{"formula": "CaEuAs", "sg": "R3m", "xc": "r2SCAN meta-GGA", "net magnetization [Bohr magnetons per atom]": 2.63}
{"formula": "NaSr3TaO6", "sg": "R-3c", "xc": "r²SCANh", "net magnetization [Bohr magnetons per atom]": 0.00}
{"formula": "CeScCo4", "sg": "F-43m", "xc": "DFT (PBE)", "net magnetization [Bohr magnetons per atom]": 0.00}
{"formula": "orthorhombic germanium monoselenide", "xc": "DFT (PBE)", "net magnetization [Bohr magnetons per atom]": 0.00}
{"formula": "sodium periodate (NaIO4)", "sg": "P21/c", "xc": "DFT (PBEsol)", "net magnetization [Bohr magnetons per atom]": 0.00}
{"formula": "RbMgBi", "sg": "P4/nmm", "xc": "DFT (PBE)", "net magnetization [Bohr magnetons per atom]": 0.00}
{"formula": "RbK2NpO4", "sg": "P4/mmm", "xc": "r2SCAN meta-GGA", "remark": "the magnetic order is undecided", "net magnetization [Bohr magnetons per atom]": 0.00}
{"formula": "Mg3Zr2N4", "sg": "R-3m", "xc": "r2SCAN meta-GGA", "net magnetization [Bohr magnetons per atom]": 0.00}
{"formula": "SbAsO4", "sg": "P21/m", "xc": "r²SCAN+rVV10", "net magnetization [Bohr magnetons per atom]": 0.00}
{"formula": "Ca2NF", "sg": "R-3m", "xc": "r2SCAN meta-GGA", "net magnetization [Bohr magnetons per atom]": 0.00}
{"formula": "Pa2USi", "sg": "I4/mcm", "xc": "r2SCAN meta-GGA", "remark": "the magnetic order is undecided", "net magnetization [Bohr magnetons per atom]": 0.00}
{"formula": "Na3Ag2Te2I", "sg": "R-3m", "xc": "r²SCAN+rVV10", "net magnetization [Bohr magnetons per atom]": 0.00}
{"formula": "KZnSb", "sg": "P63/mmc", "xc": "HSE06 hybrid DFT", "net magnetization [Bohr magnetons per atom]": 0.00}
{"formula": "Li2ZnBe2Se4", "sg": "I-42m", "xc": "r²SCANh", "net magnetization [Bohr magnetons per atom]": 0.00}
{"formula": "AgNiF3", "sg": "R-3", "xc": "r2SCAN meta-GGA", "remark": "the magnetic order is undecided", "net magnetization [Bohr magnetons per atom]": 0.00}
{"formula": "BaCaP2Se6", "sg": "P21", "xc": "r²SCAN+rVV10", "net magnetization [Bohr magnetons per atom]": 0.00}